First-principles data

trigonal Sr$_{3}$P$_{2}$ (space group #164), (10-10) surface, 8.8 Å thick film by DFT-r2SCAN => electron affinity χ 3.02 eV
Ga4TeSeS2 (space group Pm), 2D sheet, 2 layers thick by r²SCAN+D3(BJ) => cleavage energy E$_{cl}$ 0.25 J/m2